DFT results

We ran r2SCAN + SOC on FrAlSe2 [C2/c] and found that its spin splitting ΔE_VB is 0.00 meV, its linear spin-splitting coefficient for holes is 0.00 eV Å, its spin-orbit-induced spin splitting in the conduction band is 0.00 meV and its conduction-band spin-splitting coefficient α is 0.00 eV Å.

When Fr₂KNbTe₄ (francium potassium niobium telluride) [I4̄2m] is calculated with r2SCAN+rVV10, the electron effective mass for density of states calculations is 0.96 m₀, the N_c at 300 K is 2.4e+19 cm^-3, the spacing of the two lowest CBs is 0.03 eV, the effective hole mass is 1.2 m₀, the valence-band density-of-states effective mass is 1.9 m₀ and the effective density of states in the valence band at 300 K is 6.8e+19 cm^-3.

We ran r2SCAN meta-GGA on TiCo₄Cu intermetallic [F4̄3m] and found that its modulus of elasticity in shear is 64.2 GPa, its Young's modulus E is 172 GPa, its negative ratio of transverse to axial strain is 0.34, its ρ_calc is 8.01 g/cc, its bulk modulus (K) is 177 GPa and its universal elastic anisotropy index is 0.34.

We ran r2SCAN meta-GGA on Sc₄CoCu₂ intermetallic [Cmmm] and found that its largest local spin moment inside an integration sphere is 1.17 μ_B.

When AgInSeS [I212121] is calculated with r2SCAN+rVV10, the electric field gradient V_zz at Ag is -4.69 ×10²¹ V/m², the asymmetry parameter of the electric field gradient at Ag is 0.01, the electric field gradient V_zz at In is 1.25 ×10²¹ V/m², the asymmetry parameter of the electric field gradient at In is 0.33, the In quadrupolar coupling magnitude is 23.3 MHz and the highest pure quadrupole resonance frequency of indium is 3.85 MHz.

We ran r2SCAN+rVV10 shifted to the HSE06 gap on Li₄GaBr₅ (lithium gallium bromide) [P3m1] and found that its lowest photon energy with direct absorption coefficient α_dir ≥ 1 μm⁻¹ is 3.74 eV, its computed excess of the optical onset over the energy gap is 0.82 eV, its lowest photon energy with direct absorption coefficient α_dir ≥ 10 μm⁻¹ is 3.83 eV, its α at 589 nm (direct transitions only) is 0.00 per μm and its η_max of an ideal 0.5 μm thick solar cell (direct transitions only) is 0.6 %.

We ran r2SCAN meta-GGA on Zr₂Cu₂Zn intermetallic [P4/mbm] and found that its N(E_F) is 0.83 per eV per atom.

When Cr₃GeN [P4̄2₁m] is calculated with r2SCAN meta-GGA, the C11 is 195 GPa, the C12 is 83.5 GPa, the C13 is 83.0 GPa, the C33 is 255 GPa, the C44 is 52.9 GPa and the C66 is 99.1 GPa.

We ran r2SCAN meta-GGA on Rb₃NaIrO₄ (rubidium sodium iridium oxide) [C2/c] and found that its largest local spin moment inside an integration sphere is 1.16 μ_B, its average spin splitting within 1 eV below the valence band maximum is 0.005 eV, its avg. spin splitting (CBM to CBM + 1 eV) is 0.008 eV and its energy of the lowest competing magnetic order relative to the lowest altermagnetic order is 0.7 meV per magnetic atom.

When Sr6Pt2N [P21/c] is calculated with r2SCAN meta-GGA, the computed band gap is 0.00 eV.

We ran r2SCAN meta-GGA on Cu₃P₄S₃Br₃ [Pnma] and found that its ΔE(VB1–VB2) is 0.06 eV.

We ran r2SCAN meta-GGA on Ca4PtGa3 [Pmm2] and found that its imaginary dielectric function ε_2 (interband only) at 0.5 eV is 44, its imaginary dielectric function ε_2 (interband only) at 0.75 eV is 41, its imaginary dielectric function ε_2 (interband only) at 1 eV is 31, its imaginary dielectric function ε_2 (interband only) at 1.25 eV is 20, its imaginary dielectric function ε_2 (interband only) at 1.5 eV is 14 and its imaginary dielectric function ε_2 (interband only) at 2 eV is 12.

We ran r2SCAN meta-GGA on Hf2V2Rh [I4/mmm] and found that its C11 is 205 GPa, its C12 is 98.5 GPa, its C13 is 98.2 GPa, its C33 is 255 GPa, its C44 is 56.7 GPa and its C66 is 66.4 GPa.

We ran HSE06 hybrid DFT on Fr₅Pt₃N₃ (francium platinum nitride) [P6̄2m] and found that its computed band gap is 0.00 eV.

When BaPd₂InSi (barium palladium indium silicide) [P4/nmm] is calculated with r2SCAN meta-GGA, the C11 is 112 GPa, the C12 is 55.1 GPa, the C13 is 74.8 GPa, the C33 is 98.6 GPa, the C44 is 32.3 GPa and the C66 is 8.4 GPa.

When La2IrPdP2O2 [P-4m2] is calculated with r2SCAN meta-GGA, the 450 nm reflectance is 31 %, the 550 nm reflectance is 30 %, the 633 nm reflectance is 20 % and the 650 nm reflectance is 17 %.